Computed values

formula; space group; case; functional; remark; result
HfNbSn2TaZr; C2, #5; -; BLYP; -; density of states within about 0.4 eV of the Fermi energy 0.609 states/eV per atom
silver(II) hexafluoroantimonate; P-1, #2; -0.8% biaxial strain in the (001) plane; DFT-LDA; doubtful: the average over energy may be far from the value at the Fermi level itself, and can even change the other way; density of states within about 0.4 eV of the Fermi energy 0.258 states/eV per atom
C2Hf3NbSi2; P3m1, #156; -; r²SCAN; -; density of states within about 0.4 eV of the Fermi energy 0.392 states/eV per atom
Ta4Rh4As3P; Pm; -; HSE; -; density of states within about 0.4 eV of the Fermi energy 0.383 states/eV per atom
LiTe2V; P3m1, #156; -; GGA-PBEsol; -; "density of states within about 0.4 eV of the Fermi energy 0.534 states/eV per atom; energy relative to the P63/mmc ordering 103.9 meV/atom"
FeCoSi; Pnma; at 5 GPa; HISS; doubtful: the run may have ended in a false, metastable or unconverged electronic or spin state; "density of states within about 0.4 eV of the Fermi energy 0.261 states/eV per atom; spin polarization near E_F -29.18 %; largest single-site spin moment (m_max) 2.855 μ_B"
NiO2Zn; R3m, #160; spins parallel; DFT-LDA; -; "density of states within about 0.4 eV of the Fermi energy 0.599 states/eV per atom; spin polarization near E_F -61.62 %; largest single-site spin moment (m_max) 1.439 μ_B"
Ag8In5Ni; Amm2, #38; -1.5% biaxial strain in the (001) plane, other dimensions held; r²SCAN; -; "density of states within about 0.4 eV of the Fermi energy 0.315 states/eV per atom; strain-induced change in total energy 5.720 meV/atom; mean biaxial stress (tension positive) -3.449 GPa"
CrAu3; I4/mmm; -; PBEsol+SOC; -; "density of states within about 0.4 eV of the Fermi energy 0.348 states/eV per atom; largest single-site spin moment (m_max) 3.474 μ_B; largest magnitude of the atomic orbital moment μ_L 0.040 μ_B"
AcRuCoO6; P-31c; -; GGA-PBEsol; -; "density of states within about 0.4 eV of the Fermi energy 0.529 states/eV per atom; spin polarization near E_F 26.15 %; largest single-site spin moment (m_max) 1.250 μ_B; energy relative to the P312 ordering -0.151 meV/atom"
Ag2Ni2O6Te; C2/m, #12; -; GGA-PBEsol; -; "density of states within about 0.4 eV of the Fermi energy 0.298 states/eV per atom; spin polarization near E_F 37.84 %; largest single-site spin moment (m_max) 1.502 μ_B"
NbV2W9; Immm; +1.8% shear strain between [010] and [001]; HSE; -; "density of states within about 0.4 eV of the Fermi energy 0.350 states/eV per atom; strain-induced change in total energy 1.767 meV/atom; τ 2.058 GPa"
Al2HfNi2Pd2Ti; Pmn2_1, #31; +2% biaxial strain in the (001) plane, other dimensions held; GGA-PBEsol; -; "density of states within about 0.4 eV of the Fermi energy 0.696 states/eV per atom; strain-induced change in total energy 11.90 meV/atom; mean biaxial stress (tension positive) 6.682 GPa"
Cr3C2; Pnma; at 1.5 GPa; r²SCAN; -; density of states within about 0.4 eV of the Fermi energy 0.649 states/eV per atom
GaO12V3Y4; P-1, #2; -; r²SCAN; -; "density of states within about 0.4 eV of the Fermi energy 0.328 states/eV per atom; spin polarization near E_F 100 %; largest single-site spin moment (m_max) 1.881 μ_B"
In4PbPd6Sn; C2/m, #12; -; SOGGA11; -; density of states within about 0.4 eV of the Fermi energy 0.304 states/eV per atom